{"formula": "orthorhombic MoSi3", "sg": "Pmma", "xc": "DFT (r2SCAN)", "total magnetic moment per atom [μB/atom]": 0.00}
{"formula": "B2O3", "sg": "Cc", "xc": "r2SCAN0", "total magnetic moment per atom [μB/atom]": 0.00}
{"formula": "Fe4Co3Ni", "sg": "P2/m", "xc": "DFT (r2SCAN)", "total magnetic moment per atom [μB/atom]": 2.28}
{"formula": "trigonal MnTi2Se6", "sg": "P-31m", "xc": "rev-vdW-DF2", "remark": "the magnetic order is undecided", "total magnetic moment per atom [μB/atom]": 0.30}
{"formula": "monoclinic CrVTe4", "sg": "P2/m", "xc": "r2SCAN+rVV10", "remark": "the magnetic order is undecided", "total magnetic moment per atom [μB/atom]": 0.00}
{"formula": "orthorhombic CaCuMgVSe4", "sg": "Pnma", "xc": "DFT (r2SCAN)", "remark": "the magnetic order is undecided", "total magnetic moment per atom [μB/atom]": 0.25}
{"formula": "monoclinic Au5BO4", "sg": "P2/c", "xc": "r2SCAN+rVV10", "total magnetic moment per atom [μB/atom]": 0.00}
{"formula": "hexagonal ReN2", "sg": "P-6m2", "xc": "DFT (r2SCAN)", "total magnetic moment per atom [μB/atom]": 0.00}
{"formula": "WN2", "sg": "P-6m2", "xc": "DFT (r2SCAN)", "total magnetic moment per atom [μB/atom]": 0.00}
{"formula": "CuPd2F6", "sg": "P21/c", "xc": "DFT (r2SCAN)", "total magnetic moment per atom [μB/atom]": 0.00}
{"formula": "orthorhombic NbNiSi", "sg": "Cmcm", "xc": "DFT (r2SCAN)", "remark": "the magnetic order is undecided", "total magnetic moment per atom [μB/atom]": 0.00}
{"formula": "orthorhombic Rh2InSb", "sg": "Pmn21", "xc": "DFT (r2SCAN)", "total magnetic moment per atom [μB/atom]": 0.00}